First-principles data

Q: What does HSE give for a Cl atom occupying a Se lattice site in MgAl₂Se₄ [I4̄2m, No. 121] (1 in 20) (remark: doubtful: this method may have relaxed the cell to another structure than the given one)?
A: The calculated maximum bandgap in the neighbourhood of the Fermi energy is 2.308 eV and the calculated E_gap (HOMO-LUMO) is 0.000 eV.

Q: What does HSE give for neutral Cd on the Mg site (site 2 of 2) in Mg₂CdZn₃S₆ [Cm, No. 8] (24-atom cell)?
A: The calculated maximum bandgap in the neighbourhood of the Fermi energy is 3.151 eV and the calculated E_gap (HOMO-LUMO) is 3.151 eV.

Task: estimate the B3LYP+SOC result for Ge substituting for Si (4-fold site) in Co3Si7 [Im-3m] (7.14% Ge) (remark: doubtful: differences from other cells or methods may come from unequal k-meshes, smearings or other settings).
Answer: calculated maximum bandgap in the neighbourhood of the Fermi energy 0.859 eV and calculated E_gap (HOMO-LUMO) 0.859 eV

Q: What does mBEEF give for the CaTlSbCl₆(112̄0) surface [P312, No. 149] (10.5 Å film)?
A: The ionisation energy is 7.19 eV.